Calculated properties

- NiMoO3 in R-3, +2% biaxial strain in the (0001) plane: r2SCAN+rVV10 density of states within about 0.2 eV of the Fermi energy 0.360 states/eV per atom, spin polarisation in the vicinity of the Fermi level 57.79 %, maximum atom-resolved spin moment 1.494 Bohr magnetons, elastic strain energy 7.582 meV/atom, direction-averaged in-plane stress σ_ip (positive for tension) 5.570 GPa
- SrMgCuSi₂ in I-4m2, No. 119, fixed SrMgAuSi₂ cell: HSE density of states within about 0.2 eV of the Fermi energy 0.190 states/eV per atom
- MgAs2 in P21/m: r²SCAN density of states within about 0.2 eV of the Fermi energy 0.142 states/eV per atom
- CaIn3 in Fm-3m: HSE (remark: doubtful) density of states within about 0.2 eV of the Fermi energy 0.551 states/eV per atom, avg. Fermi velocity v_F 9.619 10⁵ m/s
- Ca₂CdSi in Fm-3m, No. 225: GGA-PBEsol density of states within about 0.2 eV of the Fermi energy 0.323 states/eV per atom, avg. Fermi velocity v_F 4.602 10⁵ m/s, arithmetic mean of the Voigt and Reuss shear moduli 29.18 GPa, E_VRH 71.81 GPa, elastic stiffness constant C11 70.42 GPa, elastic stiffness constant C12 31.38 GPa
- ZrTi₂SSe₅ in P3m1, No. 156: rVV10 density of states within about 0.2 eV of the Fermi energy 0.248 states/eV per atom, arithmetic mean of the Voigt and Reuss shear moduli 23.46 GPa, E_VRH 58.26 GPa, elastic stiffness constant C11 110.8 GPa, elastic stiffness constant C12 26.68 GPa, elastic stiffness constant C13 13.78 GPa
- TiCoNiAl in F-43m, No. 216: PBEsol+SOC density of states within about 0.2 eV of the Fermi energy 0.922 states/eV per atom, maximum atom-resolved spin moment 0.175 Bohr magnetons, maximum magnitude of the site-projected orbital moment 0.007 Bohr magnetons
- ScIr₂Ga in Fm-3m, No. 225, under biaxial strain of +2% in the (110) plane: DFT-LDA density of states within about 0.2 eV of the Fermi energy 0.142 states/eV per atom, elastic strain energy 14.20 meV/atom, direction-averaged in-plane stress σ_ip (positive for tension) 7.341 GPa